Calculated properties

According to HSE06+D3(BJ), Zr4S2Se5Te (space group P3m1, trigonal) (-0.5% biaxial strain in the (0001) plane) has a mean density of states in a window of roughly ±0.4 eV centred on EF of 0.150 states/eV per atom. At the LDA level, CrAl3 (space group I4/mmm) shows a mean density of states in a window of roughly ±0.4 eV centred on EF of 0.478 states/eV per atom, a highest spin moment of any atom of 1.517 μB, a magnetocrystalline anisotropy energy (MAE, easy axis positive) of -0.004 meV per atom, a uniaxial magnetocrystalline anisotropy constant Ku (positive for easy axis) of -0.045 MJ/m³ and an element-resolved orbital moment for the most magnetic element of -0.011 μB. At the r²SCAN level, LaMnSiN (space group P4/nmm, tetragonal) (spins alternating (110) planes) shows a mean density of states in a window of roughly ±0.4 eV centred on EF of 0.324 states/eV per atom, a highest spin moment of any atom of 2.733 μB and a total energy relative to the ferromagnetically initialized calculation of -56.48 meV per Mn atom. According to HSE06, Ti5NbCu6 (space group Immm, orthorhombic) has a mean density of states in a window of roughly ±0.4 eV centred on EF of 0.696 states/eV per atom. At the r2SCAN+D3(BJ) level, HfGeSn2Se8 (space group P-1, triclinic) (remark: doubtful: the average over energy may be far from the value at the Fermi level itself, and can even change the other way) shows a mean density of states in a window of roughly ±0.4 eV centred on EF of 0.367 states/eV per atom. According to LDA, ZrMn6GaGe5 (space group P-6m2) has a mean density of states in a window of roughly ±0.4 eV centred on EF of 0.583 states/eV per atom, a spin polarisation near the Fermi level of 21.38 % and a highest spin moment of any atom of 2.178 μB. At the optB88-vdW level, Mg4Hg2STe5 (space group P3m1, trigonal) shows a mean density of states in a window of roughly ±0.4 eV centred on EF of 0.339 states/eV per atom. According to GGA-PBEsol, LaMnAl6 (space group P4/mmm) (spins alternating (100) planes) has a mean density of states in a window of roughly ±0.4 eV centred on EF of 0.572 states/eV per atom, a highest spin moment of any atom of 2.131 μB and a total energy relative to the ferromagnetically initialized calculation of 61.58 meV per Mn atom. At the r²SCAN level, Sc2IrCo (space group P4/mmm, tetragonal) (P4/mmm order with 67% unlike pairs) shows a mean density of states in a window of roughly ±0.4 eV centred on EF of 0.349 states/eV per atom, a spin polarisation near the Fermi level of 11.37 % and a highest spin moment of any atom of 1.183 μB. At the HSE06 level, Mo2FePt9 (space group P4/mmm) shows a mean density of states in a window of roughly ±0.4 eV centred on EF of 0.545 states/eV per atom, a spin polarisation near the Fermi level of 23.82 % and a highest spin moment of any atom of 3.798 μB. At the MS0 level, Hf2IrPtCu2Al2 (space group P4mm, tetragonal) shows a mean density of states in a window of roughly ±0.4 eV centred on EF of 0.356 states/eV per atom. According to r²SCAN, FePdB2 (space group Imma, orthorhombic) (spins alternating (100) planes) has a mean density of states in a window of roughly ±0.4 eV centred on EF of 0.460 states/eV per atom and a highest spin moment of any atom of 1.331 μB. According to HSE06+D3(BJ), TaW3S4Se4 (space group Imm2, orthorhombic) (-1.6% biaxial strain in the (010) plane) has a mean density of states in a window of roughly ±0.4 eV centred on EF of 0.219 states/eV per atom, an E(ε) − E(0) of 8.843 meV per atom and an average of the two in-plane principal stresses (tension taken as positive) of -5.022 GPa. At the GGA-PBEsol level, Hf4CoNi3Ge4 (space group I-42m) (-2% biaxial strain in the (001) plane) shows a mean density of states in a window of roughly ±0.4 eV centred on EF of 0.584 states/eV per atom, an E(ε) − E(0) of 11.47 meV per atom and an average of the two in-plane principal stresses (tension taken as positive) of -6.173 GPa. According to r²SCAN, Sc4CuAuAg6 (space group I4mm) has a mean density of states in a window of roughly ±0.4 eV centred on EF of 0.356 states/eV per atom, a G_VRH of 41.02 GPa, a Young's modulus (Voigt–Reuss–Hill average) of 108.7 GPa, a C11 of 200.2 GPa, a C12 of 27.86 GPa and a C13 of 74.72 GPa. At the GGA-PBEsol level, Y2HfZrRh12 (space group I4/mmm) shows a mean density of states in a window of roughly ±0.4 eV centred on EF of 0.942 states/eV per atom.